Within one-shot HSE06 on r2SCAN+rVV10 orbitals and geometries, a free-standing (110) film of 10 cation layers cut from zinc blende (F-43m) ZnO (hkl relative to a 4.5 Å × 4.5 Å × 4.5 Å cell, unpassivated) (remark: this method missed its lab check; the k-mesh can miss a band edge) is found to have an IE from the bulk valence band edge (two-face mean) of 7.24 eV.
a free-standing (100) slab of polar orthorhombic (Pca21) ZrO₂ with 6 cation layers (polar axis [001], NH occupying surface O sites at a coverage of 2 per 26 Å² on each face) was studied in one-shot HSE06 on r2SCAN+rVV10 orbitals and geometries (remark: not checked against measurements; sensitive to the arrangement of H; the k-mesh can miss a band edge), where its average ionization potential of the two surfaces equals 6.09 eV, its E_ea averaged over the two sides equals 1.80 eV and its computed band gap E_g (counting any surface states) equals 4.29 eV.
Within one-shot HSE06 on r2SCAN+rVV10 orbitals and geometries, a free-standing (101) slab of polar orthorhombic (Pca21) Hf₀.₅Zr₀.₅O₂ with 8 cation layers (polarization along the c axis, alternating Hf/Zr layers, per 37 Å² surface cell: 2 adsorbed H₂O per side, 1 H⁺ moved from the positive to the negative side) (remark: this method missed its lab check; sensitive to the arrangement of H; the k-mesh can miss a band edge) is found to have a bulk-referenced ionization potential of the positively polarized surface of 7.53 eV and an ionisation energy from the bulk band edge (polarisation's negative face) of 6.26 eV.
Within r2SCAN+rVV10, a free-standing wurtzite (P6_3mc) AlN(11-20) slab with 10 cation layers (uncapped, lattice free to relax in plane, pre-relaxation areas) (remark: the same calculation in HSE06 missed its lab check; the k-mesh can miss a band edge) is found to have an IE from the bulk valence band edge (two-face mean) of 6.23 eV.
Within r2SCAN+rVV10, a free-standing (011) film of 8 cation layers cut from polar orthorhombic (Pca21) HfO2 (polar axis c, with 1 × (O²⁻ added on the positive face and O²⁻ taken off on the negative face) per 37 Å² cell) (remark: not checked against measurements; it may have no barrier to the lower form; only metastable; the k-mesh can miss a band edge) is found to have an ionization potential of the positively poled surface of 6.93 eV, an IE of the P⁻ face of 5.26 eV, an E_ea (positively polarised face) of 3.37 eV, an E_ea (negatively polarised face) of 1.69 eV and a computed band gap E_g (counting any surface states) of 3.57 eV.
a free-standing wurtzite (P6_3mc) GaN(10-10) slab with 6 cation layers (2 by 1 cell, each surface having taken up 2 HCl for every 33 Å²) was studied in r2SCAN+rVV10 (remark: not checked against measurements; sensitive to the arrangement of H; the k-mesh can miss a band edge), where its average ionization potential of the two surfaces equals 7.09 eV, its E_ea averaged over the two sides equals 5.04 eV and its computed band gap E_g (counting any surface states) equals 2.05 eV.
a substrate-free ZrO₂ film 6 cation layers thick, cut parallel to the (101) plane of the tetragonal P42/nmc crystal (indexed on a 3.6 × 3.6 × 5.2 Å cell, bare, doped with 1 La for Zr and 1 interstitial H per 45 Å² cell, dopants in the second cation layer) was studied in one-shot HSE06 on r2SCAN+rVV10 orbitals and geometries (remark: not checked against measurements; the k-mesh can miss a band edge), where its depth of the valence band maximum below the vacuum level of the face near the dopants equals 7.78 eV, its ionization energy (IE) on the side opposite the dopants equals 7.76 eV, its dopant-side electron affinity equals 2.47 eV, its χ (surface far from the dopants) equals 2.46 eV and its computed band gap E_g (counting any surface states) equals 5.30 eV.
Within r2SCAN+rVV10, a substrate-free HfO₂ film 6 cation layers thick, cut parallel to the (101) plane of the tetragonal P42/nmc crystal (indices based on a 3.6 × 3.6 × 5.2 Å unit cell, no adsorbates, 2 Y_Hf + 1 V_O per 45 Å² cell, dopants at the slab center) (remark: not checked against measurements; the doped film is only metastable; the k-mesh can miss a band edge) is found to have a higher of the two faces' vacuum levels minus the valence band edge energy of 7.16 eV, an E_vac − E_VBM at the surface with the lower E_vac of 6.75 eV, an electron affinity referenced to the higher of the slab's two vacuum levels of 2.77 eV, an electron affinity of the surface with the lower vacuum level of 2.35 eV and a computed band gap E_g (counting any surface states) of 4.39 eV.
a free-standing (-111) film of 6 cation layers cut from monoclinic (P21/c) ZrO2 (bare, doped with 2 Al for Zr and 1 O vacancy per 44 Å² cell, dopants in the outermost cation layer) was studied in r2SCAN+rVV10 (remark: not checked against measurements; the k-mesh can miss a band edge), where its depth of the valence band maximum below the vacuum level of the face near the dopants equals 6.68 eV, its ionization energy (IE) on the side opposite the dopants equals 6.56 eV, its dopant-side electron affinity equals 3.07 eV, its χ (surface far from the dopants) equals 2.96 eV and its computed band gap E_g (counting any surface states) equals 3.60 eV.
Within r2SCAN+rVV10, a free-standing slab model of the anatase (I41/amd) TiO₂ (110) surface containing 13 cation layers (no adsorbates) (remark: not checked against measurements; the k-mesh can miss a band edge) is found to have an average ionization potential of the two surfaces of 7.27 eV, an E_ea averaged over the two sides of 4.60 eV and a computed band gap E_g (counting any surface states) of 2.67 eV.
a free-standing (0001) film of 4 cation layers cut from hexagonal (P-3m1) La2O3 (hkl relative to a 3.9 Å × 3.9 Å × 6.1 Å cell, unpassivated) was studied in one-shot HSE06 on r2SCAN+rVV10 orbitals and geometries (remark: not checked against measurements; the k-mesh can miss a band edge), where its average ionization potential of the two surfaces equals 6.46 eV, its E_ea averaged over the two sides equals 1.03 eV and its computed band gap E_g (counting any surface states) equals 5.44 eV.
a freestanding (210)-oriented film of rocksalt MgO (Fm-3m, 11 cation layers thick) (no adsorbates) was studied in one-shot HSE06 on r2SCAN+rVV10 orbitals and geometries (remark: this method missed its lab check; the k-mesh can miss a band edge), where its IE from the bulk valence band edge (two-face mean) equals 6.46 eV.
an unsupported (0001) slab of corundum-type α-Ga₂O₃ (space group R-3c) containing 4 cation layers (hkl relative to a 5.0 Å × 5.0 Å × 13.4 Å cell, unpassivated) was studied in one-shot HSE06 on r2SCAN+rVV10 orbitals and geometries (remark: not checked against measurements; the k-mesh can miss a band edge), where its average ionization potential of the two surfaces equals 7.96 eV, its E_ea averaged over the two sides equals 3.27 eV and its computed band gap E_g (counting any surface states) equals 4.69 eV.
Within r2SCAN+rVV10, an unsupported (10-10) slab of corundum-type α-Al₂O₃ (space group R-3c) containing 9 cation layers (hkl relative to a 4.8 Å × 4.8 Å × 13.0 Å cell, unpassivated) (remark: not checked against measurements; the k-mesh can miss a band edge) is found to have an average ionization potential of the two surfaces of 7.22 eV, an E_ea averaged over the two sides of 2.68 eV and a computed band gap E_g (counting any surface states) of 4.55 eV.
a free-standing (001) slab of polar orthorhombic (Pca21) HfO₂ with 6 cation layers (polar axis ∥ c, 1×2 cell (52 Å²), per cell: 2 OH⁻ added on the (+) face, as many H⁺ on the (−) face, 2 mid-film Hf replaced by Sm, 1 O vacancy) was studied in r2SCAN+rVV10 (remark: not checked against measurements; the doped film is only metastable; sensitive to the arrangement of H; the k-mesh can miss a band edge; 4f levels left out), where its ionization potential of the positively poled surface equals 6.62 eV, its IE of the P⁻ face equals 7.00 eV, its E_ea (positively polarised face) equals 2.36 eV, its E_ea (negatively polarised face) equals 2.75 eV and its computed band gap E_g (counting any surface states) equals 4.25 eV.
a free-standing (001) slab of polar orthorhombic (Pca21) HfO₂ with 6 cation layers (c polar, 52 Å² 1×2 cell, 2 × (OH⁻ on the P+ surface, H⁺ on the P− surface), 2 In replacing Hf in the outermost cation layer at P−, 1 oxygen vacancy per cell) was studied in r2SCAN+rVV10 (remark: not checked against measurements; sensitive to the arrangement of H; the k-mesh can miss a band edge), where its ionization potential of the positively poled surface equals 6.69 eV, its IE of the P⁻ face equals 5.69 eV, its E_ea (positively polarised face) equals 3.70 eV, its E_ea (negatively polarised face) equals 2.70 eV and its computed band gap E_g (counting any surface states) equals 2.99 eV.